DFT results

Q: What does GGA-PBEsol give for the Co₂NiGa₃ (101̄0) surface [P3̄m1] (3.5 Å slab)?
A: The calculated bandgap is 0.0 eV.

Task: estimate the TM result for the (100) surface of RbO8 [C2/m] (7.0 Å film).
Answer: calculated bandgap 0.0 eV